La2Cu2O2TeSe (P4mm, no. 99), conduction-band electrons
functional: HSE06+SOC
thermoelectric power at 300 K and a carrier density of 1e+18 cm⁻³: -433 μV K⁻¹
thermoelectric power at 300 K and a carrier density of 1e+19 cm⁻³: -250 μV K⁻¹
thermoelectric power at 300 K and a carrier density of 1e+20 cm⁻³: -115 μV K⁻¹
thermoelectric power at 300 K and a carrier density of 1e+21 cm⁻³: -53 μV K⁻¹

LiY3Si2O8F2 (C2/c), holes
functional: r2SCAN+SOC
remark: The holes are so heavy that they may hop rather than move in bands, which the calculation assumes
thermoelectric power at 300 K and a carrier density of 1e+21 cm⁻³: 146 μV K⁻¹

K2SO3 (P-3m1), electrons
functional: HSE06+SOC
thermoelectric power at 300 K and a carrier density of 1e+18 cm⁻³: -663 μV K⁻¹
thermoelectric power at 300 K and a carrier density of 1e+19 cm⁻³: -466 μV K⁻¹
thermoelectric power at 300 K and a carrier density of 1e+20 cm⁻³: -274 μV K⁻¹
thermoelectric power at 300 K and a carrier density of 1e+21 cm⁻³: -122 μV K⁻¹

AgAlO2 (P63/mmc, no. 194), conduction-band electrons
functional: r2SCAN+SOC
thermoelectric power at 300 K and a carrier density of 1e+21 cm⁻³: -24 μV K⁻¹

Ba6Nb2O11 (P1, no. 1), conduction-band electrons
functional: r2SCAN+SOC
thermoelectric power at 300 K and a carrier density of 1e+18 cm⁻³: -619 μV K⁻¹
thermoelectric power at 300 K and a carrier density of 1e+19 cm⁻³: -422 μV K⁻¹
thermoelectric power at 300 K and a carrier density of 1e+20 cm⁻³: -230 μV K⁻¹
thermoelectric power at 300 K and a carrier density of 1e+21 cm⁻³: -82 μV K⁻¹

SrCuSbTe3 (P21/m), electrons
functional: HSE06+SOC
thermoelectric power at 300 K and a carrier density of 1e+21 cm⁻³: -28 μV K⁻¹

ZnS (P3m1, no. 156), conduction-band electrons
functional: r2SCAN+SOC
thermoelectric power at 300 K and a carrier density of 1e+18 cm⁻³: -282 μV K⁻¹
thermoelectric power at 300 K and a carrier density of 1e+19 cm⁻³: -110 μV K⁻¹
thermoelectric power at 300 K and a carrier density of 1e+20 cm⁻³: -30 μV K⁻¹

elpasolite Rb2KInF6, hole transport
functional: HSE06+SOC
thermoelectric power at 300 K and a carrier density of 1e+18 cm⁻³: 805 μV K⁻¹
thermoelectric power at 300 K and a carrier density of 1e+19 cm⁻³: 607 μV K⁻¹
thermoelectric power at 300 K and a carrier density of 1e+20 cm⁻³: 408 μV K⁻¹
thermoelectric power at 300 K and a carrier density of 1e+21 cm⁻³: 209 μV K⁻¹

Sr5Si2N6 (C2/c), holes
functional: HSE06+SOC
thermoelectric power at 300 K and a carrier density of 1e+21 cm⁻³: 62 μV K⁻¹

β-Ca3N2, hole transport
functional: HSE06+SOC
thermoelectric power at 300 K and a carrier density of 1e+18 cm⁻³: 754 μV K⁻¹
thermoelectric power at 300 K and a carrier density of 1e+19 cm⁻³: 556 μV K⁻¹
thermoelectric power at 300 K and a carrier density of 1e+20 cm⁻³: 358 μV K⁻¹
thermoelectric power at 300 K and a carrier density of 1e+21 cm⁻³: 168 μV K⁻¹

Pd2Sb (Cmc21), holes
functional: HSE06+SOC
thermoelectric power at 300 K and a carrier density of 1e+18 cm⁻³: -3 μV K⁻¹
thermoelectric power at 300 K and a carrier density of 1e+19 cm⁻³: -3 μV K⁻¹

Bi2Te3 (C2/m, no. 12), conduction-band electrons
functional: HSE06+SOC
thermoelectric power at 300 K and a carrier density of 1e+21 cm⁻³: -18 μV K⁻¹

Bi4Te3Se3 (Cm, no. 8), hole transport
functional: HSE06+SOC
thermoelectric power at 300 K and a carrier density of 1e+21 cm⁻³: 24 μV K⁻¹

PrCuO2 (R-3m, no. 166), hole transport
functional: hybrid DFT (HSE06)
thermoelectric power at 300 K and a carrier density of 1e+18 cm⁻³: 760 μV K⁻¹
thermoelectric power at 300 K and a carrier density of 1e+19 cm⁻³: 562 μV K⁻¹
thermoelectric power at 300 K and a carrier density of 1e+20 cm⁻³: 364 μV K⁻¹
thermoelectric power at 300 K and a carrier density of 1e+21 cm⁻³: 171 μV K⁻¹

β-B2O3, hole transport
functional: HSE06+SOC
thermoelectric power at 300 K and a carrier density of 1e+18 cm⁻³: 740 μV K⁻¹
thermoelectric power at 300 K and a carrier density of 1e+19 cm⁻³: 542 μV K⁻¹
thermoelectric power at 300 K and a carrier density of 1e+20 cm⁻³: 346 μV K⁻¹
thermoelectric power at 300 K and a carrier density of 1e+21 cm⁻³: 164 μV K⁻¹

CaAl2Si2-type BaCd2As2 (P-3m1, no. 164), conduction-band electrons
functional: HSE06+SOC
thermoelectric power at 300 K and a carrier density of 1e+18 cm⁻³: -297 μV K⁻¹
thermoelectric power at 300 K and a carrier density of 1e+19 cm⁻³: -165 μV K⁻¹
thermoelectric power at 300 K and a carrier density of 1e+20 cm⁻³: -45 μV K⁻¹

TlHgAsS3 (Cmce, no. 64), conduction-band electrons
functional: HSE06+SOC
thermoelectric power at 300 K and a carrier density of 1e+21 cm⁻³: -66 μV K⁻¹

LiCaN (Pnma), holes
functional: HSE06+SOC
thermoelectric power at 300 K and a carrier density of 1e+18 cm⁻³: 663 μV K⁻¹
thermoelectric power at 300 K and a carrier density of 1e+19 cm⁻³: 465 μV K⁻¹
thermoelectric power at 300 K and a carrier density of 1e+20 cm⁻³: 275 μV K⁻¹
thermoelectric power at 300 K and a carrier density of 1e+21 cm⁻³: 138 μV K⁻¹

SnSb2Te4 (R-3m, no. 166), conduction-band electrons
functional: r2SCAN+SOC
remark: The undoped crystal's own electrons and holes change the coefficient by 10 μV/K or more up to 10¹⁸ per cm³ at 300 K, up to 10¹⁹ at 600 K and up to 10²⁰ at 900 K, and the second set's often at heavier doping and lower temperature too. Those values, of which some even have their sign reversed, hang on the gap, and on giving electrons and holes the same relaxation time. r2SCAN usually makes a gap too narrow. HSE06 gives these bands a gap of 0.12 eV
thermoelectric power at 300 K and a carrier density of 1e+18 cm⁻³: -141 μV K⁻¹
thermoelectric power at 300 K and a carrier density of 1e+19 cm⁻³: -132 μV K⁻¹
thermoelectric power at 300 K and a carrier density of 1e+20 cm⁻³: -54 μV K⁻¹

La2MgSnO6 (R-3, no. 148), conduction-band electrons
functional: HSE06+SOC
thermoelectric power at 300 K and a carrier density of 1e+18 cm⁻³: -438 μV K⁻¹
thermoelectric power at 300 K and a carrier density of 1e+19 cm⁻³: -245 μV K⁻¹
thermoelectric power at 300 K and a carrier density of 1e+20 cm⁻³: -95 μV K⁻¹
thermoelectric power at 300 K and a carrier density of 1e+21 cm⁻³: -42 μV K⁻¹

Sb4SiTe7 (P-3m1, no. 164), conduction-band electrons
functional: r2SCAN+SOC
remark: The undoped crystal's own electrons and holes change the coefficient by 10 μV/K or more up to 10¹⁹ per cm³ at 300 K, up to 10¹⁹ at 600 K and up to 10²⁰ at 900 K, and the second set's often at heavier doping and lower temperature too. Those values, of which some even have their sign reversed, hang on the gap, and on giving electrons and holes the same relaxation time. r2SCAN usually makes a gap too narrow. HSE06 gives these bands a gap of 0.08 eV
thermoelectric power at 300 K and a carrier density of 1e+18 cm⁻³: -22 μV K⁻¹
thermoelectric power at 300 K and a carrier density of 1e+21 cm⁻³: -43 μV K⁻¹

high-pressure orthorhombic FeP4, conduction-band electrons
functional: HSE06+SOC
thermoelectric power at 300 K and a carrier density of 1e+18 cm⁻³: -493 μV K⁻¹
thermoelectric power at 300 K and a carrier density of 1e+19 cm⁻³: -302 μV K⁻¹
thermoelectric power at 300 K and a carrier density of 1e+20 cm⁻³: -145 μV K⁻¹
thermoelectric power at 300 K and a carrier density of 1e+21 cm⁻³: -68 μV K⁻¹

BaCa2BiAs (P4mm, no. 99), conduction-band electrons
functional: HSE06+SOC
thermoelectric power at 300 K and a carrier density of 1e+18 cm⁻³: -301 μV K⁻¹
thermoelectric power at 300 K and a carrier density of 1e+19 cm⁻³: -127 μV K⁻¹
thermoelectric power at 300 K and a carrier density of 1e+20 cm⁻³: -54 μV K⁻¹

In4Sb2S9 (P-3c1, no. 165), conduction-band electrons
functional: HSE06+SOC
thermoelectric power at 300 K and a carrier density of 1e+18 cm⁻³: -543 μV K⁻¹
thermoelectric power at 300 K and a carrier density of 1e+19 cm⁻³: -355 μV K⁻¹
thermoelectric power at 300 K and a carrier density of 1e+20 cm⁻³: -193 μV K⁻¹
thermoelectric power at 300 K and a carrier density of 1e+21 cm⁻³: -52 μV K⁻¹